| formula | space group | case | method | quadrupole coupling eQVzz/h of ²⁷Al [MHz] | net spin on the atom (in its Voronoi cell) [electrons] |
|---|---|---|---|---|---|
| alpha-aluminum oxide | R$\bar{3}$c, no. 167 | gallium-vacancy pair ($\mathrm{Ga_{Al}}$–$\mathrm{V_{Al}}$), charge -2, spin 1/2, about C1 symmetry, nucleus: Al with 6 O at 1.83 to 2.00 Å, 2.0 Å from the atom with the most spin | r²SCAN on HSE06 geometries | 4.40 | -0.006 |
| wurtzite AlN | P63mc | Zn on Al's site, charge +1, spin 1, about Cs symmetry, nucleus: Al with 4 N at 1.87 to 1.91 Å, 1.91 Å from the atom with the most spin, mean of 3 alike | DD-PBE0 on HSE06 geometries | 4.76 | -0.002 |